Simulation summary

We ran optB88-vdW//rev-vdW-DF2 on a SiCl₃ adsorbate on Si-terminated Mo₃Si(110) bearing 4.4 Cl atoms nm⁻² (supercell area of 1.35 nm²) (remark: the same calculation in rev-vdW-DF2 missed its lab check on clean surfaces) and found that its formation energy relative to HCl(g), SiH₄(g) and H₂(g) is -3.99 eV and its change in adsorption energy relative to the clean surface (positive = weaker binding) is -0.16 eV. We ran optB88-vdW//rev-vdW-DF2 on SiHCl₂ on the Si-terminated IrSi(011) surface (axes b < a < c) with a precoverage of 7.6 Si per nm² (supercell area of 1.57 nm²) (remark: the same calculation in rev-vdW-DF2 missed its lab check on clean surfaces; a pose with a barely broken bond is lower; an adsorbed state may be short-lived) and found that its formation energy relative to HCl(g), SiH₄(g) and H₂(g) is -2.61 eV and its change in adsorption energy relative to the clean surface (positive = weaker binding) is 0.61 eV. We ran HISS on interstitial O near the interface of amorphous ZrO2 on amorphous Al2O3 (5.1 Å into the amorphous Al2O3 from interface 2, bonded to 2 O at charge +2, bonded to 3 Al at charge -2, Fermi level at the VBM of amorphous ZrO2, against O2 molecules) (remark: one site in one model; the defect moves or rebonds away from this site; not converged with the cell's size; not checked against measurements) and found that its E_form(q = -2) is 5.93 eV. When interstitial oxygen near the interface between amorphous HfO₂ and the underlying amorphous InGaZn₄O₇ (d = 4.0 Å from interface 2 into a-InGaZn₄O₇, bonding: 1 O (q = +2), 4 Zn (q = -2), E_F = VBM of a-InGaZn₄O₇, reference: molecular O₂) is calculated with r²SCAN (remark: one site in one model; not checked against measurements), the E_form(q = 0) is 0.97 eV, the E_form(q = -1) is 1.86 eV and the E_form(q = -2) is 2.58 eV. When interstitial O near the interface of SiO2 on Si(110) (4.8 Å into the amorphous SiO2 from interface 1, bonded to 2 Si at charge 0, bonded to 2 Si at charge -2, Fermi level at the VBM of Si, against O2 molecules) is calculated with HSE (remark: one site in one model; the defect moves or rebonds away from this site; its depth differs with its charge; not checked against measurements), the E_form(q = -1) is 2.16 eV. When Al(Me-amd)(CH3) adsorbed on Al/Ru-terminated RuAl(110) (Me-amd: N,N'-dimethylacetamidinate) is calculated with r²SCAN+rVV10//rev-vdW-DF2 (remark: the same calculation in rev-vdW-DF2 missed its lab check; the slab's lower magnetic state isn't used), the ΔE_f [Al(s), CH₄(g), NH₃(g), H₂(g) reference] is 2.37 eV. When V_O near the SiO₂/4H-SiC(11̄00) interface (2.0 Å into the amorphous SiO2 from interface 1, at a site bonded to 2 Si, Fermi level at the VBM of 4H-SiC, against O2 molecules) is calculated with HSE (remark: one site in one model; the carrier is trapped on other atoms nearby; not checked against measurements), the E_form(q = -1) is 8.72 eV. When Ir(CH2CHCHCH2)Cp adsorbed on Ir(111) precovered with 5.6 NH per nm² (supercell area of 1.61 nm²) is calculated with r²SCAN+rVV10//rev-vdW-DF2 (remark: the same calculation in rev-vdW-DF2 missed its lab check on clean surfaces; the layer has a lower arrangement that the search missed; the search may have missed a lower arrangement of the layer), the formation energy (against Ir(CH2CHCHCH2)Cp(g)) is -1.08 eV.